Relaxed structures from a DFT study of these cases:
- P on Si's site with added H near the interface of SiO2 on Si(001)
- P on Si's site near the interface of SiO2 on Si(001)

They can include metastable forms and reference structures, such as a clean host or a free molecule. Learned potentials proposed many of the starting structures, and made any amorphous part.

A periodic cell (H7O86PSi165, charge +2), relaxed in r2SCAN:
259
Lattice="12.1738 0 0 0 12.1738 0 -0.3008 0.1299 29.8115" pbc="T T T"
O 5.956 6.064 0.089
Si 9.323 11.243 0.104
O 3.794 1.383 0.206
Si 2.465 8.956 0.424
Si 2.241 0.922 0.523
O 10.361 10.06 0.461
Si 4.477 5.546 0.643
Si 7.449 6.606 0.646
Si 11.732 7.682 0.618
Si 7.075 10.557 0.601
Si 5.28 1.916 0.667
Si 11.871 3.895 0.717
Si 9.528 3.262 0.879
O 9.847 0.266 1.044
Si 2.276 10.984 1.68
Si 3.486 7.321 1.828
Si 6.072 0.065 1.902
Si 1.07 2.416 1.935
Si 7.163 8.576 1.904
Si 10.868 9.419 1.905
Si 8.371 4.941 2.015
Si 12.062 5.857 1.966
Si 4.793 3.717 2.057
Si 9.613 1.381 2.22
Si 4.126 11.552 3.13
Si 1.717 6.622 3.248
Si 5.289 7.991 3.227
Si 0.456 10.415 3.151
Si 2.874 3.124 3.293
Si 8.991 9.07 3.311
Si 7.748 0.668 3.424
Si 11.532 1.77 3.443
Si 6.6 4.262 3.402
Si 10.197 5.533 3.365
Si 3.479 1.201 4.547
Si 1.05 8.53 4.518
Si 5.925 6.151 4.626
Si 4.684 9.782 4.604
Si 10.804 3.656 4.684
Si 2.293 4.89 4.707
Si 9.57 7.309 4.739
Si 8.372 10.932 4.651
Si 12.046 12.091 4.718
Si 7.128 2.45 4.783
Si 2.854 9.13 5.943
Si 1.705 0.588 5.999
Si 5.251 1.801 6.017
Si 0.443 4.281 6.034
Si 4.126 5.499 6.019
Si 7.717 6.701 6.047
Si 11.439 7.939 5.988
Si 6.516 10.339 5.987
Si 10.174 11.531 6.039
Si 8.983 3.04 6.069
Si 3.467 7.319 7.349
Si 2.272 10.935 7.349
Si 9.555 1.193 7.4
Si 1.044 2.422 7.353
Si 4.674 3.642 7.367
Si 8.321 4.862 7.402
Si 12 6.108 7.372
Si 7.092 8.524 7.385
Si 10.775 9.709 7.388
Si 5.891 12.145 7.37
Si 7.7 0.599 8.748
Si 11.388 1.819 8.725
Si 2.853 3.036 8.727
Si 10.157 5.497 8.724
Si 1.654 6.689 8.724
Si 5.27 7.901 8.749
Si 8.921 9.112 8.734
Si 0.436 10.345 8.702
Si 4.075 11.513 8.738
Si 6.484 4.23 8.752
Si 3.457 1.189 10.064
Si 7.069 2.417 10.132
Si 10.76 3.659 10.073
Si 2.244 4.854 10.093
Si 5.848 6.051 10.112
Si 9.484 7.278 10.101
Si 1.024 8.517 10.057
Si 4.647 9.696 10.13
Si 8.306 10.936 10.094
Si 11.976 12.152 10.059
Si 1.639 0.532 11.397
Si 8.92 3.071 11.438
Si 0.426 4.225 11.439
Si 11.341 7.933 11.366
Si 10.149 11.563 11.417
Si 5.216 1.806 11.5
Si 4.033 5.442 11.514
Si 7.655 6.657 11.488
Si 2.811 9.049 11.485
Si 6.47 10.337 11.462
Si 9.542 1.241 12.746
Si 11.931 6.106 12.691
Si 1.019 2.327 12.751
Si 7.006 8.492 12.813
Si 10.722 9.718 12.754
Si 2.219 10.895 12.787
Si 5.864 12.16 12.837
Si 4.587 3.621 12.915
Si 8.231 4.82 12.878
Si 3.372 7.225 12.914
Si 7.73 0.701 14.107
Si 11.375 1.783 14.116
Si 10.155 5.524 14.068
Si 8.856 9.151 14.073
Si 0.388 10.264 14.112
Si 1.462 6.583 14.234
Si 4.02 11.503 14.171
Si 2.734 2.904 14.262
Si 6.404 4.179 14.313
Si 5.194 7.907 14.25
P 1.339 4.478 15.321
Si 10.967 3.741 15.354
Si 9.536 7.367 15.409
Si 8.302 11.03 15.371
Si 11.96 12.101 15.451
Si 5.789 6.08 15.583
Si 0.925 8.464 15.611
Si 3.514 1.08 15.664
Si 7.151 2.362 15.695
Si 4.667 9.742 15.656
Si 7.808 6.539 16.706
Si 1.67 0.159 16.826
Si 8.958 3.546 16.826
Si 6.43 10.896 16.759
Si 10.163 11.353 16.753
Si 11.092 8.375 16.863
Si 2.668 9.409 16.889
Si 5.555 1.01 16.982
O 8.302 5.026 17.105
O 10.588 9.857 17.299
Si 2.057 4.843 17.416
Si 4.329 5.602 17.382
O 2.123 10.847 17.435
O 1.04 6.031 17.863
H 9.889 12.223 17.925
O 7.697 7.527 18.006
O 1.206 1.04 18.112
O 7.035 10.179 18.123
H 5.065 4.613 18.225
O 9.244 3.017 18.346
O 11.278 7.647 18.311
O 1.751 3.595 18.398
O 10.75 5.091 18.544
O 2.941 8.51 18.462
Si 11.869 6.223 18.763
Si 4.255 7.398 18.872
Si 7.078 8.745 18.872
Si 1.82 2.14 19.121
O 5.5 8.383 19.094
H 2.267 8.55 19.202
Si 4.842 1.161 19.261
O 3.375 1.854 19.398
Si 9.834 4.076 19.44
O 4.685 11.819 19.881
O 5.833 2.04 20.182
O 8.676 4.859 20.247
O 7.926 8.881 20.23
O 0.131 6.195 20.291
O 3.852 6.759 20.297
O 10.811 3.329 20.439
O 0.938 2.068 20.463
H 2.33 11.15 20.569
O 6.268 5.819 20.699
O 1.555 8.258 20.901
O 8.206 1.449 21.048
Si 3.682 11.358 21.1
O 10.8 0.83 21.179
Si 11.671 2.203 21.185
O 8.907 11.135 21.233
Si 7.522 5.028 21.369
Si 6.782 2.057 21.496
Si 4.937 6.357 21.462
Si 0.527 7.132 21.528
H 2.096 8.784 21.501
Si 8.181 9.741 21.592
Si 9.302 0.452 21.697
O 4.141 9.943 21.763
O 7.013 3.596 21.923
O 11.375 7.847 22.061
O 3.662 0.33 22.229
O 4.306 5.173 22.328
O 5.3 7.68 22.301
O 6.723 9.964 22.256
O 7.95 5.925 22.65
O 1.172 6.145 22.613
O 9.127 8.988 22.644
Si 5.324 9.257 22.649
O 6.095 1.226 22.719
O 11.911 2.733 22.687
O 4.005 2.683 23.232
O 9.992 4.532 23.179
O 9.181 0.667 23.294
Si 4.56 1.173 23.276
Si 10.421 8.28 23.284
Si 4.023 4.236 23.615
Si 11.136 3.59 23.822
Si 9.027 5.659 23.835
Si 1.258 5.523 24.105
O 9.891 6.996 24.119
O 2.572 4.612 24.19
O 5.075 9.454 24.237
O 11.321 9.204 24.261
O 11.435 0.239 24.436
O 0.025 4.567 24.538
Si 10.023 1.004 24.628
O 4.408 0.477 24.737
O 10.361 2.58 24.812
O 5.136 4.513 24.756
O 1.846 11.977 24.989
O 1.324 6.791 25.072
O 8.357 5.153 25.207
O 4.838 7.076 25.15
Si 5.501 8.511 25.501
O 7.129 8.493 25.622
Si 0.35 12.161 25.595
Si 3.223 0.134 25.803
O 9.21 0.51 25.911
Si 4.982 5.652 25.903
Si 11.242 9.417 25.88
O 9.653 9.44 26.145
O -0.155 10.782 26.316
O 0.412 1.344 26.512
Si 1.201 7.447 26.538
O 2.319 8.614 26.582
Si 8.124 9.299 26.633
O 2.998 1.441 26.744
Si 7.772 5.121 26.717
O -0.247 8.167 26.659
O 7.522 10.801 26.736
O 3.693 5.282 26.776
O 6.311 5.81 26.792
O 3.455 11.059 26.799
O 4.893 8.979 26.929
Si 8.332 12.145 27.142
O 7.474 3.605 27.171
Si 3.417 9.532 27.328
Si 1.618 1.954 27.443
O 1.764 3.578 27.587
O 1.421 6.251 27.623
O 7.283 1.076 27.654
O 8.778 5.935 27.697
Si 2.491 5.027 27.817
O 8.176 8.529 28.052
Si 7.276 2.531 28.358
O 9.312 11.763 28.368
Si 8.746 7.177 28.772
O 1.279 1.228 28.854
O 3.088 9.422 28.911
H -0.196 4.256 29.119
O 5.88 2.59 29.202
H 5.996 10.48 29.162
O 8.545 2.77 29.325
O 3.159 5.131 29.285
O 10.276 7.433 29.303
O 0.676 8.46 29.805

A periodic cell (H7O86PSi165, charge +1, net moment 1 μB), relaxed in r2SCAN:
259
Lattice="12.1738 0 0 0 12.1738 0 -0.3008 0.1299 29.8115" pbc="T T T"
O 5.96 6.065 0.089
Si 9.33 11.243 0.105
O 3.799 1.381 0.205
Si 2.47 8.955 0.429
Si 2.247 0.919 0.528
O 10.371 10.064 0.464
Si 4.481 5.545 0.645
Si 7.452 6.609 0.649
Si 11.737 7.681 0.623
Si 7.082 10.558 0.604
Si 5.284 1.912 0.673
Si 11.879 3.895 0.721
Si 9.535 3.264 0.883
O 9.85 0.274 1.036
Si 2.284 10.982 1.686
Si 3.492 7.32 1.831
Si 6.078 0.063 1.908
Si 1.078 2.415 1.938
Si 7.169 8.577 1.909
Si 10.875 9.42 1.91
Si 8.377 4.944 2.016
Si 12.07 5.857 1.97
Si 4.798 3.716 2.058
Si 9.62 1.381 2.221
Si 4.133 11.55 3.138
Si 5.295 7.991 3.233
Si 0.464 10.412 3.156
Si 2.881 3.123 3.299
Si 1.724 6.62 3.254
Si 8.998 9.071 3.315
Si 7.756 0.669 3.428
Si 11.539 1.767 3.445
Si 6.607 4.263 3.403
Si 10.205 5.533 3.369
Si 1.057 8.528 4.524
Si 3.486 1.2 4.554
Si 5.932 6.15 4.632
Si 4.69 9.781 4.612
Si 10.813 3.655 4.686
Si 2.301 4.889 4.713
Si 9.579 7.31 4.743
Si 8.38 10.933 4.656
Si 12.056 12.09 4.721
Si 7.138 2.453 4.784
Si 1.711 0.587 6.008
Si 5.261 1.805 6.02
Si 0.451 4.278 6.04
Si 4.133 5.499 6.027
Si 11.446 7.938 5.996
Si 2.859 9.13 5.951
Si 6.524 10.342 5.994
Si 10.185 11.53 6.042
Si 8.994 3.04 6.072
Si 7.727 6.702 6.051
Si 9.572 1.193 7.4
Si 1.051 2.421 7.363
Si 4.683 3.642 7.376
Si 8.335 4.863 7.406
Si 12.007 6.105 7.379
Si 3.472 7.32 7.357
Si 7.104 8.525 7.388
Si 10.784 9.71 7.395
Si 2.275 10.933 7.361
Si 5.901 12.152 7.374
Si 7.719 0.598 8.744
Si 11.396 1.819 8.739
Si 2.86 3.039 8.736
Si 10.168 5.491 8.737
Si 1.659 6.686 8.733
Si 5.281 7.905 8.748
Si 8.933 9.109 8.743
Si 0.438 10.342 8.718
Si 4.081 11.524 8.741
Si 6.498 4.229 8.753
Si 3.455 1.193 10.078
Si 7.098 2.414 10.125
Si 10.772 3.658 10.095
Si 2.247 4.853 10.105
Si 5.859 6.055 10.107
Si 9.495 7.274 10.111
Si 1.02 8.509 10.071
Si 4.662 9.709 10.121
Si 8.318 10.936 10.098
Si 11.979 12.153 10.076
Si 1.628 0.556 11.425
Si 11.346 7.907 11.398
Si 10.148 11.566 11.436
Si 5.248 1.801 11.476
Si 8.93 3.071 11.457
Si 0.436 4.227 11.467
Si 4.049 5.446 11.505
Si 7.663 6.649 11.489
Si 2.825 9.065 11.464
Si 6.482 10.34 11.465
Si 11.948 6.09 12.748
Si 9.561 1.246 12.775
Si 1.026 2.348 12.809
Si 7.027 8.492 12.809
Si 10.725 9.711 12.761
Si 2.222 10.898 12.779
Si 5.88 12.164 12.838
Si 4.641 3.612 12.875
Si 8.261 4.834 12.896
Si 3.398 7.256 12.881
Si 7.731 0.714 14.128
Si 10.168 5.48 14.131
Si 8.864 9.143 14.089
Si 0.394 10.265 14.11
Si 11.352 1.834 14.179
Si 2.821 2.929 14.227
Si 1.542 6.591 14.214
Si 5.208 7.91 14.227
Si 4.025 11.502 14.16
Si 6.416 4.177 14.305
P 1.504 4.511 15.238
Si 9.532 7.346 15.422
Si 8.297 11.028 15.377
Si 11.943 12.102 15.44
Si 10.793 3.698 15.514
Si 3.489 1.076 15.637
Si 5.779 6.085 15.565
Si 0.936 8.455 15.59
Si 4.67 9.735 15.636
Si 7.071 2.349 15.728
Si 7.78 6.541 16.709
Si 1.649 0.159 16.801
Si 8.815 3.524 16.839
Si 6.413 10.898 16.752
Si 10.166 11.335 16.751
Si 11.103 8.357 16.851
Si 2.666 9.414 16.861
Si 5.49 0.986 16.967
O 8.207 5.029 17.165
O 10.601 9.84 17.294
Si 2.102 4.842 17.351
Si 4.358 5.628 17.395
O 2.132 10.854 17.411
O 1.035 5.984 17.814
H 9.899 12.199 17.93
O 7.652 7.55 17.997
O 1.204 1.022 18.108
O 7.011 10.202 18.132
H 5.125 4.669 18.247
O 1.808 3.573 18.321
O 11.311 7.634 18.301
O 9.148 3.023 18.374
O 2.939 8.522 18.447
O 10.722 5.094 18.549
Si 11.881 6.192 18.73
Si 4.256 7.421 18.875
Si 7.058 8.766 18.873
Si 1.817 2.146 19.087
O 5.486 8.418 19.146
H 2.255 8.567 19.171
Si 4.82 1.147 19.251
O 3.353 1.83 19.434
Si 9.785 4.088 19.425
O 4.681 11.809 19.895
O 5.825 2.025 20.163
O 7.929 8.893 20.222
O 8.659 4.898 20.259
O 0.169 6.173 20.258
O 3.83 6.782 20.3
O 0.906 2.121 20.416
O 10.748 3.335 20.44
H 2.317 11.147 20.579
O 6.245 5.836 20.706
O 1.526 8.272 20.906
O 8.199 1.453 21.051
Si 3.67 11.358 21.105
O 10.796 0.838 21.173
Si 11.648 2.226 21.155
O 8.902 11.141 21.242
Si 7.497 5.038 21.368
Si 6.768 2.058 21.477
Si 4.91 6.37 21.46
Si 0.522 7.113 21.502
H 2.077 8.781 21.511
Si 8.178 9.743 21.585
Si 9.3 0.461 21.692
O 4.129 9.949 21.783
O 6.987 3.599 21.905
O 11.348 7.79 22.042
O 3.645 0.328 22.238
O 4.283 5.179 22.324
O 5.276 7.68 22.321
O 6.72 9.956 22.259
O 1.179 6.143 22.6
O 9.128 8.987 22.634
O 6.086 1.228 22.707
O 11.903 2.749 22.662
O 7.916 5.918 22.667
Si 5.317 9.259 22.655
O 4 2.684 23.235
O 9.973 4.532 23.175
O 9.183 0.674 23.292
Si 4.554 1.174 23.27
Si 10.414 8.259 23.265
Si 4.014 4.239 23.609
Si 11.13 3.597 23.802
Si 9.008 5.655 23.836
Si 1.257 5.525 24.091
O 9.868 6.994 24.12
O 2.564 4.606 24.193
O 11.328 9.18 24.238
O 5.079 9.46 24.246
O 11.443 0.242 24.427
O 0.015 4.578 24.521
Si 10.031 1.01 24.62
O 4.414 0.481 24.737
O 5.133 4.52 24.746
O 10.372 2.584 24.805
O 1.852 11.979 24.981
O 1.331 6.791 25.062
O 8.355 5.144 25.215
O 4.833 7.08 25.16
Si 5.502 8.514 25.505
O 7.13 8.489 25.627
Si 0.355 12.157 25.585
Si 3.228 0.134 25.798
O 9.226 0.516 25.911
Si 4.98 5.65 25.9
Si 11.247 9.404 25.855
O 9.659 9.434 26.125
O -0.149 10.769 26.291
O 0.415 1.331 26.515
Si 1.206 7.441 26.529
O -0.243 8.16 26.646
O 2.324 8.607 26.584
Si 8.133 9.298 26.625
O 3 1.437 26.744
Si 7.77 5.119 26.723
O 7.536 10.803 26.726
O 3.694 5.271 26.773
O 6.308 5.806 26.792
O 3.453 11.056 26.794
O 4.897 8.982 26.936
Si 8.346 12.145 27.139
O 7.473 3.604 27.179
Si 3.418 9.53 27.329
Si 1.621 1.945 27.446
O 1.766 3.57 27.59
O 1.422 6.243 27.613
O 7.297 1.074 27.654
O 8.775 5.936 27.7
Si 2.492 5.02 27.816
O 8.192 8.534 28.048
Si 7.284 2.526 28.364
O 9.322 11.757 28.366
Si 8.75 7.18 28.775
O 1.284 1.22 28.856
O 3.087 9.424 28.911
H -0.191 4.256 29.122
O 5.887 2.58 29.205
H 6.006 10.481 29.163
O 8.553 2.77 29.327
O 3.162 5.134 29.282
O 10.281 7.432 29.305
O 0.68 8.46 29.806

A periodic cell (H7O86PSi165), relaxed in r2SCAN:
259
Lattice="12.1738 0 0 0 12.1738 0 -0.3008 0.1299 29.8115" pbc="T T T"
O 5.964 6.064 0.09
Si 9.336 11.243 0.105
O 3.804 1.379 0.204
Si 2.473 8.953 0.434
Si 2.253 0.916 0.534
O 10.379 10.068 0.466
Si 4.485 5.544 0.648
Si 11.74 7.68 0.627
Si 7.089 10.558 0.608
Si 5.288 1.909 0.679
Si 11.885 3.895 0.724
Si 7.455 6.61 0.654
Si 9.541 3.266 0.888
O 9.854 0.282 1.026
Si 2.291 10.98 1.691
Si 3.497 7.319 1.835
Si 6.084 0.062 1.913
Si 1.085 2.415 1.941
Si 7.174 8.577 1.914
Si 10.881 9.421 1.913
Si 8.383 4.946 2.019
Si 12.076 5.857 1.973
Si 4.804 3.715 2.062
Si 9.627 1.381 2.222
Si 4.139 11.549 3.145
Si 5.3 7.991 3.238
Si 0.471 10.41 3.16
Si 2.888 3.122 3.304
Si 1.73 6.619 3.259
Si 9.006 9.071 3.318
Si 7.765 0.669 3.431
Si 11.546 1.765 3.447
Si 6.614 4.264 3.406
Si 10.212 5.533 3.372
Si 1.064 8.527 4.531
Si 3.493 1.2 4.561
Si 5.939 6.15 4.637
Si 4.697 9.781 4.619
Si 10.821 3.654 4.689
Si 2.309 4.888 4.719
Si 9.588 7.31 4.747
Si 8.388 10.934 4.66
Si 12.066 12.089 4.724
Si 7.147 2.455 4.786
Si 1.718 0.586 6.015
Si 5.27 1.808 6.022
Si 0.458 4.277 6.046
Si 4.14 5.5 6.034
Si 11.454 7.937 6.003
Si 2.865 9.131 5.958
Si 6.533 10.343 6
Si 10.196 11.53 6.045
Si 9.003 3.041 6.076
Si 7.737 6.702 6.055
Si 9.586 1.193 7.403
Si 1.058 2.42 7.371
Si 4.693 3.643 7.382
Si 8.347 4.864 7.412
Si 12.015 6.103 7.386
Si 3.478 7.322 7.364
Si 7.114 8.525 7.393
Si 10.792 9.711 7.4
Si 2.281 10.932 7.37
Si 5.911 12.157 7.376
Si 7.735 0.598 8.744
Si 11.404 1.821 8.75
Si 2.868 3.04 8.742
Si 10.179 5.489 8.747
Si 1.667 6.685 8.741
Si 8.942 9.108 8.749
Si 0.443 10.342 8.73
Si 4.091 11.532 8.743
Si 6.511 4.231 8.757
Si 5.291 7.906 8.751
Si 3.459 1.195 10.085
Si 7.121 2.414 10.123
Si 10.785 3.658 10.112
Si 2.253 4.852 10.113
Si 5.872 6.059 10.11
Si 9.505 7.275 10.117
Si 1.02 8.504 10.082
Si 4.677 9.717 10.118
Si 8.329 10.938 10.102
Si 11.985 12.153 10.089
Si 1.629 0.571 11.439
Si 11.351 7.892 11.42
Si 5.27 1.8 11.461
Si 8.94 3.073 11.473
Si 0.45 4.229 11.487
Si 4.063 5.444 11.503
Si 7.676 6.644 11.493
Si 2.838 9.074 11.452
Si 6.495 10.343 11.469
Si 10.15 11.574 11.451
Si 9.587 1.258 12.799
Si 1.026 2.358 12.842
Si 11.948 6.076 12.782
Si 7.045 8.492 12.807
Si 10.728 9.711 12.763
Si 2.228 10.901 12.771
Si 5.896 12.171 12.839
Si 4.681 3.604 12.858
Si 8.3 4.846 12.918
Si 3.416 7.272 12.862
Si 7.739 0.726 14.139
Si 8.875 9.136 14.102
Si 0.396 10.282 14.104
Si 4.033 11.501 14.149
Si 11.334 1.909 14.228
Si 2.87 2.931 14.203
Si 10.198 5.415 14.199
Si 1.578 6.607 14.193
Si 5.223 7.905 14.212
Si 6.442 4.17 14.301
P 1.539 4.514 15.166
Si 9.545 7.327 15.424
Si 8.296 11.027 15.379
Si 11.933 12.126 15.419
Si 3.48 1.072 15.619
Si 5.784 6.081 15.551
Si 0.941 8.461 15.563
Si 4.68 9.729 15.615
Si 10.871 3.724 15.687
Si 7.058 2.348 15.752
Si 7.78 6.537 16.705
Si 6.405 10.897 16.745
Si 10.174 11.339 16.738
Si 1.636 0.16 16.776
Si 8.802 3.526 16.817
Si 11.115 8.359 16.84
Si 2.668 9.421 16.824
Si 5.464 0.971 16.954
O 8.178 5.031 17.186
Si 2.088 4.829 17.292
O 10.613 9.844 17.28
Si 4.343 5.63 17.37
O 2.139 10.857 17.385
O 1.009 5.95 17.778
H 9.908 12.197 17.922
O 7.64 7.555 17.991
O 1.205 1.001 18.104
O 6.987 10.204 18.137
H 5.109 4.68 18.235
O 1.832 3.556 18.273
O 11.353 7.66 18.3
O 9.118 3.038 18.377
O 2.938 8.529 18.424
O 10.672 5.159 18.606
Si 11.885 6.2 18.719
Si 4.243 7.417 18.858
Si 7.042 8.764 18.865
Si 1.81 2.145 19.06
H 2.255 8.599 19.139
Si 4.802 1.139 19.235
O 5.475 8.408 19.16
Si 9.746 4.103 19.421
O 3.337 1.82 19.451
O 4.67 11.806 19.904
O 5.812 2.015 20.153
O 0.229 6.189 20.236
O 7.918 8.894 20.216
O 8.618 4.889 20.28
O 3.802 6.787 20.288
O 0.882 2.146 20.384
O 10.714 3.35 20.443
H 2.301 11.143 20.579
O 6.212 5.837 20.716
O 1.523 8.303 20.961
O 8.188 1.471 21.06
Si 11.629 2.243 21.13
Si 3.653 11.361 21.104
O 10.783 0.847 21.164
O 8.879 11.152 21.234
Si 7.457 5.032 21.377
Si 6.745 2.056 21.468
Si 4.873 6.375 21.453
Si 0.533 7.111 21.5
H 2.096 8.778 21.571
Si 8.168 9.744 21.573
Si 9.288 0.468 21.683
O 4.116 9.958 21.795
O 6.937 3.595 21.917
O 11.332 7.746 22.037
O 3.617 0.327 22.244
O 4.244 5.186 22.323
O 5.238 7.679 22.325
O 6.715 9.94 22.264
O 11.893 2.756 22.644
O 1.182 6.136 22.602
O 9.135 8.997 22.617
O 6.069 1.212 22.696
O 7.878 5.907 22.683
Si 5.304 9.258 22.653
O 3.995 2.682 23.236
O 9.958 4.536 23.171
Si 10.405 8.246 23.25
O 9.18 0.662 23.289
Si 4.541 1.169 23.263
Si 4.001 4.238 23.604
Si 11.12 3.599 23.785
Si 8.988 5.652 23.834
Si 1.25 5.516 24.09
O 9.838 6.998 24.116
O 2.552 4.589 24.205
O 11.328 9.161 24.226
O 5.075 9.46 24.249
O 11.443 0.243 24.424
O 0.001 4.578 24.515
Si 10.029 1.008 24.611
O 4.409 0.479 24.735
O 5.124 4.524 24.737
O 10.367 2.582 24.791
O 1.849 11.976 24.98
O 1.332 6.78 25.065
O 8.355 5.136 25.222
O 4.827 7.081 25.166
Si 5.499 8.515 25.505
O 7.127 8.487 25.628
Si 0.352 12.152 25.582
Si 3.225 0.13 25.796
Si 11.247 9.393 25.841
O 9.23 0.516 25.91
Si 4.976 5.648 25.896
O 9.659 9.429 26.113
O -0.15 10.759 26.278
O 0.413 1.322 26.521
Si 1.205 7.434 26.529
O -0.245 8.153 26.64
O 2.323 8.601 26.586
Si 8.135 9.296 26.622
O 2.998 1.432 26.744
Si 7.767 5.116 26.727
O 7.542 10.802 26.722
O 3.692 5.265 26.773
O 6.304 5.8 26.789
O 3.447 11.052 26.792
O 4.896 8.983 26.938
Si 8.354 12.143 27.138
O 7.471 3.601 27.184
Si 3.416 9.527 27.33
Si 1.621 1.939 27.45
O 1.766 3.564 27.594
O 1.421 6.237 27.616
O 7.305 1.072 27.658
O 8.77 5.935 27.704
Si 2.493 5.015 27.819
O 8.199 8.534 28.045
Si 7.289 2.523 28.37
O 9.329 11.75 28.363
Si 8.751 7.181 28.779
O 1.288 1.213 28.86
O 3.088 9.423 28.912
H -0.188 4.255 29.124
O 5.892 2.574 29.209
H 6.015 10.482 29.165
O 8.56 2.772 29.329
O 3.167 5.132 29.282
O 10.284 7.432 29.306
O 0.683 8.459 29.807
